Relaxed structures from a DFT study of an ordered monolayer of the phosphonic acid C4H11O3P (R-PO(OH)2 → RPO3H* + ½ H2, R = butyl) on bare Pd(111)

They can include metastable forms, forms that only their symmetry keeps from distorting, and reference structures, such as a clean host or a free molecule. Many lattices were held, and may come from another functional. Learned potentials proposed many of the starting structures, and made any amorphous part.

A slab (4 C, 10 H, 3 O, 1 P and 12 Pd atoms), relaxed in rev-vdW-DF2 with the first 6 atoms held:
30
Lattice="-4.1264 2.3824 0 0 -4.7647 0 0 0 36" pbc="T T F"
Pd -2.751 -3.176 1
Pd 0 -3.176 1
Pd -1.375 -0.794 1
Pd -1.375 -3.97 3.246
Pd -2.751 -1.588 3.246
Pd 0 -1.588 3.246
Pd -1.383 -2.382 5.492
Pd -2.755 0.005 5.502
Pd -0.007 -0.007 5.511
Pd -2.758 -3.168 7.781
Pd -0.001 -3.169 7.75
Pd -1.372 -0.769 7.768
O -2.657 -3.141 9.944
O -1.542 -0.803 9.868
H -3.557 0.244 10.326
O -0.151 -2.844 10.44
P -1.613 -2.181 10.519
C -1.984 -1.966 12.273
H -2.99 -1.515 12.301
H -0.82 -0.157 12.463
H -2.061 -2.97 12.726
C -0.977 -1.095 13.025
H -4.121 0.779 13.052
H -2.41 -0.258 14.406
C -1.437 -0.782 14.45
H -0.244 -3.747 14.728
H -1.629 -1.727 14.989
C -0.44 0.061 15.237
H -3.601 1.923 15.339
H -0.808 0.285 16.25

A slab (4 C, 10 H, 3 O, 1 P and 12 Pd atoms), relaxed in rev-vdW-DF2 with the first 6 atoms held:
30
Lattice="-4.1264 2.3824 0 0 -4.7647 0 0 0 36" pbc="T T F"
Pd -2.751 -3.176 1
Pd 0 -3.176 1
Pd -1.375 -0.794 1
Pd -1.375 -3.97 3.246
Pd -2.751 -1.588 3.246
Pd 0 -1.588 3.246
Pd -1.379 -2.372 5.512
Pd -2.747 0.002 5.49
Pd -0.004 0.002 5.504
Pd -4.117 -0.768 7.745
Pd -2.724 -3.146 7.754
Pd -1.345 -0.776 7.808
O -2.832 1.495 9.895
O -1.376 -0.65 10.018
O -3.904 -0.825 10.132
H -3.675 -1.813 10.165
P -2.618 0.096 10.476
H -1.529 -2.684 12.346
C -2.708 0.27 12.272
H -3.711 0.7 12.447
H -2.714 -0.741 12.715
H -0.66 -4.128 12.868
C -1.64 -3.619 12.924
C -1.993 -3.311 14.382
H -2.974 -2.799 14.407
H -0.809 -1.495 14.606
H -2.137 0.505 14.929
C -0.96 -2.462 15.111
H -4.11 -0.587 15.151
H -1.271 -2.254 16.148

A slab (4 C, 10 H, 3 O, 1 P and 12 Pd atoms), relaxed in rev-vdW-DF2 with the first 6 atoms held:
30
Lattice="-4.1264 2.3824 0 0 -4.7647 0 0 0 36" pbc="T T F"
Pd -2.751 -3.176 1
Pd 0 -3.176 1
Pd -1.375 -0.794 1
Pd -1.375 -3.97 3.246
Pd -2.751 -1.588 3.246
Pd 0 -1.588 3.246
Pd -1.379 -2.379 5.51
Pd -2.762 -0.008 5.502
Pd -0.009 -0.005 5.495
Pd -0.001 -3.167 7.767
Pd -1.386 -0.799 7.783
Pd -2.771 1.587 7.752
O -4.072 -0.927 9.868
O -1.41 -0.682 9.952
H -2.161 -2.152 10.308
O -2.415 -3.129 10.415
P -1.107 -4.058 10.516
C -0.734 -4.236 12.275
H -3.888 -2.375 12.311
H -1.964 -1.213 12.631
H -0.578 -3.218 12.676
C -1.774 -0.231 13.098
H -2.738 0.31 13.08
H -0.344 -0.97 14.533
C -1.311 -0.433 14.543
H -2.523 -2.193 14.972
H -1.105 0.55 15.003
C -2.307 -1.203 15.404
H -3.265 -0.663 15.486
H -1.921 -1.355 16.425

A slab (8 C, 20 H, 6 O, 2 P and 28 Pd atoms), relaxed in rev-vdW-DF2 with the first 14 atoms held:
64
Lattice="-9.6282 2.3824 0 0 -4.7647 0 0 0 36" pbc="T T F"
Pd -5.502 -3.176 1
Pd -2.751 -3.176 1
Pd 0 -3.176 1
Pd -6.877 -0.794 1
Pd -4.126 -0.794 1
Pd -1.375 -0.794 1
Pd -8.253 1.589 1
Pd -1.375 -3.97 3.246
Pd -8.253 -1.588 3.246
Pd -5.502 -1.588 3.246
Pd -2.751 -1.588 3.246
Pd 0 -1.588 3.246
Pd -6.877 0.795 3.246
Pd -4.126 0.795 3.246
Pd -6.872 -2.397 5.504
Pd -4.124 -2.397 5.484
Pd -1.368 -2.375 5.526
Pd -8.264 -0.02 5.507
Pd -5.507 -0.012 5.476
Pd -2.743 0.002 5.486
Pd -0.001 -0.009 5.518
Pd -6.879 -0.832 7.737
Pd -4.129 -0.804 7.717
Pd -5.478 -3.193 7.756
Pd -2.77 -3.176 7.763
Pd -0.004 -3.184 7.813
Pd -1.407 -0.802 7.808
Pd -8.274 1.564 7.756
O -0.011 -3.357 9.949
O -6.865 -0.77 9.869
O -5.289 1.293 9.863
O -1.692 -0.571 10.019
O -2.518 -2.978 10.346
H -7.543 -2.221 10.256
H -2.238 -1.995 10.326
O -7.795 1.561 10.324
P -6.514 0.603 10.46
P -1.272 -3.961 10.56
H -5.122 -1.519 11.771
H -4.112 -0.115 12.074
C -6.227 0.3 12.213
C -1.092 -4.055 12.361
C -5.025 -0.63 12.422
H -9.54 1.27 12.428
H -8.599 -2.026 12.626
H -7.154 -0.153 12.61
H -1.029 -3.012 12.722
H -2.053 0.313 12.733
H -6.09 1.265 12.73
C -9.555 2.264 12.909
H -3.83 -2.926 13.423
H -2.754 -1.568 13.776
C -4.87 -1.069 13.88
C -3.706 -2.04 14.065
H -5.811 -1.544 14.216
C -0.011 -0.261 14.432
H -4.734 -0.183 14.527
H -8.408 0.327 14.596
H -0.964 -0.754 14.697
H -0.058 -4.02 14.89
H -7.514 1.841 14.85
C -8.476 1.336 15.035
H -3.609 -2.378 15.109
H -8.589 1.22 16.124

A slab (8 C, 20 H, 6 O, 2 P and 28 Pd atoms), relaxed in rev-vdW-DF2 with the first 14 atoms held:
64
Lattice="-9.6282 2.3824 0 0 -4.7647 0 0 0 36" pbc="T T F"
Pd -5.502 -3.176 1
Pd -2.751 -3.176 1
Pd 0 -3.176 1
Pd -6.877 -0.794 1
Pd -4.126 -0.794 1
Pd -1.375 -0.794 1
Pd -8.253 1.589 1
Pd -1.375 -3.97 3.246
Pd -8.253 -1.588 3.246
Pd -5.502 -1.588 3.246
Pd -2.751 -1.588 3.246
Pd 0 -1.588 3.246
Pd -6.877 0.795 3.246
Pd -4.126 0.795 3.246
Pd -6.891 -2.377 5.492
Pd -4.11 -2.386 5.473
Pd -1.375 -2.385 5.536
Pd -8.254 -0.006 5.519
Pd -5.494 -0.006 5.45
Pd -2.73 0.001 5.494
Pd -9.611 2.365 5.546
Pd -5.487 -3.177 7.678
Pd -6.845 -0.814 7.737
Pd -4.119 -0.791 7.719
Pd -2.775 -3.164 7.8
Pd -9.608 -0.781 7.787
Pd -1.368 -0.781 7.803
Pd -8.236 1.595 7.843
O -6.139 -0.473 9.679
O -7.893 1.454 9.924
O -3.159 -3.477 10.003
O -1.461 -0.678 9.96
H -0.959 -2.121 10.389
O -0.684 -3.096 10.519
P -1.903 -4.121 10.611
H -4.717 -3.3 10.634
P -6.776 0.618 10.567
O -5.597 -3.221 11.118
H -8.264 -0.821 11.665
H -3.319 -1.507 11.98
C -7.458 -0.166 12.037
H -6.667 -0.817 12.448
C -2.149 0.289 12.365
H -4.276 -0.107 12.452
H -8.696 1.516 12.602
C -3.333 -0.639 12.664
H -1.2 -0.161 12.71
H -2.256 -3.513 12.895
C -7.983 0.822 13.084
H -7.151 1.447 13.458
H -4.692 -2.788 13.755
H -9.532 -0.454 13.884
C -3.327 -1.122 14.118
H -2.407 -1.709 14.302
C -8.663 0.119 14.261
H -5.473 -1.34 14.421
C -4.559 -1.956 14.467
H -7.971 -0.629 14.689
H -3.264 -0.249 14.794
H -0.183 -0.54 14.958
C -9.108 1.09 15.353
H -4.49 -2.377 15.483
H -8.245 1.635 15.771
H -9.609 0.568 16.183

A slab (8 C, 20 H, 6 O, 2 P and 28 Pd atoms), relaxed in rev-vdW-DF2 with the first 14 atoms held:
64
Lattice="-9.6282 2.3824 0 0 -4.7647 0 0 0 36" pbc="T T F"
Pd -5.502 -3.176 1
Pd -2.751 -3.176 1
Pd 0 -3.176 1
Pd -6.877 -0.794 1
Pd -4.126 -0.794 1
Pd -1.375 -0.794 1
Pd -8.253 1.589 1
Pd -1.375 -3.97 3.246
Pd -8.253 -1.588 3.246
Pd -5.502 -1.588 3.246
Pd -2.751 -1.588 3.246
Pd 0 -1.588 3.246
Pd -6.877 0.795 3.246
Pd -4.126 0.795 3.246
Pd -9.607 -2.38 5.512
Pd -6.87 -2.402 5.532
Pd -4.134 -2.385 5.506
Pd -1.371 -2.392 5.476
Pd -8.25 -0.002 5.504
Pd -5.496 -0.006 5.5
Pd -2.742 -0.008 5.471
Pd -2.732 -3.195 7.725
Pd -4.121 -0.816 7.74
Pd -1.376 -0.81 7.723
Pd -5.518 -3.176 7.825
Pd -9.627 -0.809 7.771
Pd -6.874 -0.788 7.75
Pd -8.234 1.596 7.818
O -0.165 -3.036 9.924
O -3.898 -0.681 9.87
O -8.212 1.404 9.944
O -5.493 -3.402 9.98
O -2.971 -3.092 10.226
H -3.252 -2.109 10.205
H -0.791 -4.487 10.31
O -1.074 -0.694 10.424
P -9.431 0.71 10.535
P -4.224 0.693 10.482
H -5.488 -1.343 12.075
C -9.199 0.421 12.306
C -4.234 0.425 12.265
H -8.342 -0.27 12.392
H -1.104 -3.484 12.473
H -3.249 -0.033 12.477
H -6.316 0.082 12.701
H -4.247 -3.361 12.773
C -5.368 -0.479 12.755
H -8.901 1.379 12.772
H -1.66 -1.865 12.895
C -0.805 -2.558 12.997
H -6.478 -2.679 14.056
H -4.18 -1.539 14.209
C -5.126 -0.967 14.186
C -0.555 -2.868 14.474
H -9.309 -1.156 14.554
C -6.268 -1.827 14.725
H -2.017 0.29 14.67
H -7.192 -1.233 14.807
H -4.968 -0.098 14.851
H -0.278 -1.938 15.005
H -2.642 -2.875 15.126
C -1.752 -3.524 15.162
H -6.041 -2.228 15.725
H -1.54 -3.742 16.22

A slab (4 C, 10 H, 3 O, 1 P and 16 Pd atoms), relaxed in rev-vdW-DF2 with the first 8 atoms held:
34
Lattice="-5.5019 0 0 0 -4.7647 0 0 0 36" pbc="T T F"
Pd -2.751 -3.176 1
Pd 0 -3.176 1
Pd -4.126 -0.794 1
Pd -1.375 -0.794 1
Pd -4.126 -3.97 3.246
Pd -1.375 -3.97 3.246
Pd -2.751 -1.588 3.246
Pd 0 -1.588 3.246
Pd -4.132 -2.409 5.479
Pd -1.385 -2.401 5.501
Pd -2.743 -0.012 5.531
Pd -0.006 -0.029 5.488
Pd -0.015 -3.224 7.737
Pd -4.152 -0.849 7.738
Pd -2.796 -3.245 7.788
Pd -1.378 -0.839 7.795
O -3.004 -2.891 9.857
O -1.237 -0.976 9.953
H -0.854 -4.282 10.467
P -1.797 -2.275 10.576
O -0.599 -3.317 10.674
H -3.33 -0.049 11.652
H -4.385 -1.422 11.956
C -2.291 -1.869 12.26
C -3.485 -0.906 12.334
H -1.399 -1.433 12.746
H -2.507 -2.814 12.787
H -4.83 -3.388 13.163
H -0.348 -4.736 13.679
C -3.711 -0.401 13.763
C -4.902 -4.215 13.887
H -2.793 -4.655 14.111
H -3.848 -1.264 14.441
H -4.975 -3.789 14.9

A slab (4 C, 10 H, 3 O, 1 P and 16 Pd atoms), relaxed in rev-vdW-DF2 with the first 8 atoms held:
34
Lattice="-5.5019 0 0 0 -4.7647 0 0 0 36" pbc="T T F"
Pd -2.751 -3.176 1
Pd 0 -3.176 1
Pd -4.126 -0.794 1
Pd -1.375 -0.794 1
Pd -4.126 -3.97 3.246
Pd -1.375 -3.97 3.246
Pd -2.751 -1.588 3.246
Pd 0 -1.588 3.246
Pd -4.138 -2.401 5.5
Pd -1.378 -2.402 5.482
Pd -5.494 -0.01 5.528
Pd -2.756 -0.026 5.489
Pd -2.768 -3.204 7.731
Pd -1.402 -0.822 7.743
Pd -0.04 -3.217 7.792
Pd -4.124 -0.822 7.79
O -0.176 -3.058 9.944
O -3.913 -1.137 9.871
H -0.561 -4.52 10.438
P -5.125 -1.758 10.572
O -0.824 -0.715 10.654
H -3.834 -2.904 12.187
C -4.655 -2.168 12.267
H -0.762 -3.591 12.591
H -4.23 -1.255 12.723
C -0.315 -2.721 13.104
H -1.113 -1.958 13.171
H -4.561 -3.873 14.436
C -5.387 -3.141 14.512
H -1.44 -4.641 14.806
H -4.974 -2.266 15.048
C -1.041 -3.744 15.31
H -1.869 -3.024 15.411
H -0.727 -4.039 16.323

A slab (4 C, 10 H, 3 O, 1 P and 16 Pd atoms), relaxed in rev-vdW-DF2 with the first 8 atoms held:
34
Lattice="2.7509 4.7647 0 -2.7509 4.7647 0 0 0 36" pbc="T T F"
Pd 0 1.589 1
Pd -1.375 3.971 1
Pd 1.376 3.971 1
Pd 0 6.354 1
Pd 0 3.177 3.246
Pd -1.375 5.559 3.246
Pd 1.376 5.559 3.246
Pd 0 7.942 3.246
Pd 0.006 0.01 5.502
Pd 1.386 2.4 5.494
Pd 0.023 4.77 5.515
Pd 1.369 7.154 5.505
Pd 0.024 1.64 7.725
Pd -1.348 4.009 7.746
Pd 1.408 4.021 7.839
Pd 0.033 6.385 7.777
O -0.297 6.182 9.838
O 1.695 3.919 10.045
H -0.157 1.084 10.467
O 0.048 2.052 10.535
P -1.136 7.244 10.558
H -0.464 5.013 12.235
C -0.62 7.172 12.288
H 0.46 7.41 12.284
H 1.613 3.204 12.849
C -0.874 5.79 12.907
H -1.965 5.611 12.966
H 0.832 5.773 14.234
H -0.228 3.45 14.28
C -0.263 5.634 14.301
C -0.579 4.274 14.924
H -0.635 6.44 14.959
H -1.666 4.142 15.058
H -0.102 4.156 15.908
